formula; space group; case; functional; surface energy per unit area [J/m2]
GaSb (gallium(III) antimonide); I-4m2, tetragonal; (100) surface, slab thickness = 16.4 Å; DFT (PBEsol); 0.48